First-principles data

r²SCAN+SOC predicts that Mg6Pt2Ag in P-3m1, trigonal (remark: doubtful: it includes the strain energy of another functional's geometry) has a formation energy per atom of -0.48 eV per atom.

N12 predicts that Sr5PbTe6 in P-31m, trigonal has a formation energy per atom of -1.28 eV per atom.

optB88-vdW gives ZrSnS4 in Imma, orthorhombic (remark: doubtful: it includes the strain energy of another functional's geometry) a formation energy per atom of -1.12 eV per atom.

rev-vdW-DF2 predicts that KRhSe2 in R-3m, rhombohedral (remark: doubtful: it includes the strain energy of another functional's geometry) has a formation energy per atom of -0.73 eV per atom.

LDA predicts that Rb2Cu2Mn2TeS3 in C2, monoclinic (remark: not the ground state; doubtful: it includes the strain energy of another functional's geometry) has a formation energy per atom of -0.60 eV per atom.

PET-OMat-S (machine-learned potential) predicts that CrMn2Ni in P4/mmm, tetragonal has a formation energy per atom of 0.00 eV per atom.

HSE06 predicts that Ni2AuCu in P4mm, tetragonal (remark: doubtful: it includes the strain energy of another functional's geometry) has a formation energy per atom of 0.07 eV per atom.

r2SCAN predicts that Zr6N6TeS2 in P-31m, trigonal has a formation energy per atom of -1.83 eV per atom.

PBEsol gives WCrB in Pnma, orthorhombic a formation energy per atom of -0.40 eV per atom.

PBEsol predicts that Ce4CuPt3In2 in Amm2 has a formation energy per atom of -0.77 eV per atom.

r2SCAN predicts that Y2C3N6 in C2/m has a formation energy per atom of -0.97 eV per atom.

MS-PBEl predicts that Zr4InGe in P4/mcc, tetragonal (remark: doubtful: it includes the strain energy of another functional's geometry) has a formation energy per atom of -0.52 eV per atom.

SevenNet-l3i5 (machine-learned potential) gives WNiSi in Pnma, orthorhombic a formation energy per atom of -0.41 eV per atom.

HSE06 gives Ti5V3N2 in I4/mmm, tetragonal a formation energy per atom of -0.74 eV per atom.

PBEsol gives TiTaNiAu in P4mm, tetragonal a formation energy per atom of -0.35 eV per atom.

r2SCAN predicts that melilite-type Ba2CuGe2O7 has a formation energy per atom of -2.22 eV per atom.

r2SCAN gives In2Al in Fddd, orthorhombic a formation energy per atom of 0.09 eV per atom.

PET-OMat-S (machine-learned potential) gives PtZn5Co3 in Imm2, orthorhombic a formation energy per atom of -0.07 eV per atom.

MS-B86bl gives YScIr in Pnma, orthorhombic (remark: doubtful: it includes the strain energy of another functional's geometry) a formation energy per atom of -0.73 eV per atom.

r2SCAN predicts that PdRh4Pt3Ag4 in Cm, monoclinic has a formation energy per atom of 0.09 eV per atom.

MACE-MPA-0 (machine-learned potential) predicts that Sr6SiGeO2 in Pmn2_1, orthorhombic has a formation energy per atom of -1.43 eV per atom.

r2SCAN gives Ti2GaC in R-3m a formation energy per atom of -0.86 eV per atom.

optB86b-vdW predicts that PbCd3Se2S2 in Cm, monoclinic (remark: doubtful: it includes the strain energy of another functional's geometry) has a formation energy per atom of -0.56 eV per atom.

PBEsol gives Ca2Ta2Ni11Pd in I4/mmm, tetragonal a formation energy per atom of -0.15 eV per atom.